Computed values

Task: estimate the PBEsol on HSE06 geometries result for the boron-magnesium pair (B<sub>Si</sub>–Mg<sub>Si</sub>) in alpha-quartz SiO<sub>2</sub> (space group P3<sub>2</sub>21) (q = 0, S = 1/2, approximately C1 symmetry).
Answer: total spin-up minus spin-down population of the B atoms 0.00 electrons, total spin-up minus spin-down population of the Mg atoms 0.00 electrons, total spin-up minus spin-down population of the O atoms 1.00 electrons and total spin-up minus spin-down population of the Si atoms 0.01 electrons